Computed values

At the dielectric-dependent range-separated hybrid r2SCAN level, Sn on N's site in free-standing monolayer h-BN shows a most stable charge with Fermi level in mid gap of 0.00 e, a highest stable charge of 1 e and a lowest stable charge of -1 e.
At the dielectric-dependent range-separated hybrid r2SCAN level, a vanadium-for-tungsten substitution paired with an adjacent hydrogen adatom in free-standing 2H-phase monolayer WSe2 shows a most stable charge with Fermi level in mid gap of 0.00 e, a highest stable charge of 0.00 e and a lowest stable charge of -1 e.
At the HSE06 level, an adatom of S on free-standing monolayer 2H-MoS2 shows a most stable charge with Fermi level in mid gap of 0.00 e and an only stable charge of 0.00 e.